Formula; System; Theory; Remark; Average oxygen–silicon distance for the bonds that attach the adsorbate to the surface [Å]; Average Bader partial charge of the largest surface-bound fragment of a molecule [e]; μ_cell(inhibited) − μ_cell(uninhibited), positive for the positive end outward [e Å]
NH2/NH-terminated amorphous Si3N4 (4.3 NH2/nm², 4.3 NH/nm²); full inhibitor layer of butyltrihydroxysilane (bound by Si(nBu)(OH)3 + NH2* → SiC4H11O3* + NH3), 1.16 nm² cell, 3.4 molecules per nm²; r2SCAN+rVV10; "one patch of a glass that a learned potential made; the slab has a lower form"; 1.63; -0.87; -0.74